DFT results

[r2SCAN meta-GGA] trigonal K2Mg2Si2O7 (P-31m), (0001) surface plane, terminated by a half layer of K2O over Si, from the bulk band edges: electron affinity = -1.29 eV
[r2SCAN meta-GGA] tetragonal BaCe2FeS5 (I4/mcm), (213) surface plane, terminated by BaFeS over Ce, from the bulk band edges: electron affinity = 3.17 eV
[r2SCAN+U] trigonal NiSnTeO6 (P-31c), (0001) surface plane, terminated by a half layer of NiTe over 3 O, from the bulk band edges: electron affinity = 5.63 eV
[HSE06 hybrid DFT] triclinic Ca2MgAl2Si3O12 (P-1), (100) surface plane, terminated by 2 O (out of Si2O4) over Si2O2 (out of Si2O4) and O, from the bulk band edges: electron affinity = 2.49 eV
[r2SCAN+rVV10] triclinic C10H12CdN4O4 (P-1), (01-1) surface plane, terminated by H over H (out of CONH), C, H, CO (out of C3O), O (out of CONH), H, Cd and N, from the bulk band edges: electron affinity = 1.78 eV
[r2SCAN+rVV10] tetragonal AgCd2AlTe4 (I-42m), (110) surface plane, terminated by Te over 2 Cd, from the bulk band edges: electron affinity = 4.08 eV
[r2SCAN meta-GGA] Cu3TeS3Cl (R3m), (11-20) surface, ending in CuTeSCl over Cu, from the bulk band edges: electron affinity = 4.51 eV
[r2SCAN meta-GGA] triclinic Cs4B9S9 (P-1), (001) surface plane, terminated by Cs over S, from the bulk band edges: electron affinity = 0.66 eV
[HSE06 hybrid DFT] orthorhombic MgB12C2, (011) surface plane, terminated by 2 B over Mg, from the bulk band edges: electron affinity = 2.81 eV
[r2SCAN meta-GGA] cubic magnesium fluoride (Pa-3), (111) surface plane, terminated by 3 F over Mg4F2, from the bulk band edges: electron affinity = 1.90 eV
[HSE06 hybrid DFT] trigonal Cr2SeS3 (P3m1), (0001) surface plane, terminated by S over Cr, S and Se, from the bulk band edges: electron affinity = 5.76 eV
[r2SCAN meta-GGA] orthorhombic CaMgSnO4 (Imma), (001) surface plane, terminated by Sn2O4 over Ca, from the bulk band edges: electron affinity = 3.36 eV